Simulation summary

Nb4N3 [I4/mmm], V_Nb–B complex, the lowest of the inequivalent Nb sites, B next to 5 Nb
functional: r2SCAN
vibrational energy ħω of B in the fixed host (lowest of three modes): 59 meV
vibrational energy ħω of B in the fixed host (middle of three modes): 81 meV
vibrational energy ħω of B in the fixed host (highest of three modes): 81 meV

purple plague [Fm-3m], B at an interstitial site, most stable site, B takes a site of Au and pushes that atom out, B next to 8 Al, host Au displaced off the lattice sites
functional: r2SCAN
vibrational energy ħω of B in the fixed host (lowest of three modes): 40 meV
vibrational energy ħω of B in the fixed host (middle of three modes): 40 meV
vibrational energy ħω of B in the fixed host (highest of three modes): 43 meV